Computed values

formula & symmetry & system & method & remark & result \\
\hline
W2Mo & Cmcm & (001) surface, 4.5 Å film & PBEsol+DMFT & - & largest screened d-shell local moment in the paramagnetic phase 0.092 Bohr magnetons; instantaneous d-shell moment (maximum over sites) 1.759 Bohr magnetons; quasiparticle mass renormalisation 1.038 \\
monoclinic AsP & P2₁/m, monoclinic & atomically thin sheet, 1L & r2SCAN+D3(BJ) & - & electron affinity 4.0 eV \\
tetragonal Ag₂Au₃ & I4/mmm, tetragonal & neutral interstitial Ag (Agᵢ), 25-atom host supercell, Ag-rich regime & HSE06 & doubtful: it includes the strain energy of another functional's geometry & E_form 3.9 eV \\
cubic CrSbSe & P2₁3, cubic & - & PBEsol & without LO-TO splitting & maximum zone-center phonon frequency (no LO-TO splitting) 252 1/cm \\
La2Pd & R-3m & - & LDA & - & N(E) within ~0.4 eV of EF 1.213 states/eV per atom \\
Ni3V2O8 & Cmce & Bi substituting for Ni (site 1 of 2), 1 in 6 & PBEsol & - & net μ_spin per cell 9 Bohr magnetons; largest local magnetic moment (spin contribution) 1.421 Bohr magnetons \\
trigonal Al₃GaIn₂Sb₆ & P3m1, trigonal & neutral vacancy on the In sublattice (V_In) (site 2 of 2), pure-element reservoirs, 36-atom supercell & PET-OMat-S (machine-learned potential) & - & E_form 2.0 eV \\
tetragonal Ga₄Rh₅Ti & P4/mmm, tetragonal & - & PET-OMAD-S (machine-learned potential) & - & softest optical mode frequency at q = 0 (negative if unstable) 54.31 1/cm \\
W2Mo3S9Se & Cm & sheet, 1 layer & HISS+SOC & - & calculated band gap 2.0 eV \\
monoclinic copper germanium telluride (Cu₂GeTe₃) & Cc, monoclinic & Pb atom occupying a Ge lattice site (Pb_Ge), 1 in every 6 substituted & r2SCAN & - & cell length a 7.366 angstrom; b-axis length 12.75 angstrom; c-axis length 7.399 angstrom; ⟨d⟩ from the doped site to its 4 NNs 2.912 angstrom; ΔV_atom/V_atom 1.800 % \\
rhombohedral Al₂Ag₄Mg & R-3m, rhombohedral & In atom occupying a Mg lattice site (In_Mg), 1 in every 4 substituted & HSEsol & - & N(E) within ~0.4 eV of EF 0.237 states/eV per atom \\
Cr3Ga4 & C2/m & Sb substituting for Cr (next to 5 Cr and 7 Ga), 1 in 18 & PET-OMat-S (machine-learned potential) & - & energy of substitution 1.8 eV \\
Ni2AgCuIn2 & P3m1 & - & MACE-MPA-0 (machine-learned potential) & - & formation energy per atom 0.0 eV/atom \\
Pd3Se4 & R-3m & neutral Se vacancy (site 1 of 2), 28-atom cell & rVV10 & - & N(E) within ~0.4 eV of EF 0.544 states/eV per atom \\
rhombohedral Te₂As₂S & R-3m, rhombohedral & atomically thin sheet, 1L & r2SCAN+D3(BJ) & - & formation energy per atom 0.0 eV/atom \\
pseudolyonsite (copper(II) orthovanadate) & - & Bi atom occupying a Cu lattice site (Bi_Cu) (site 1 of 2), 1 in every 6 substituted & r2SCAN & not the ground state & net μ_spin per cell 4 Bohr magnetons; largest local magnetic moment (spin contribution) 0.611 Bohr magnetons \\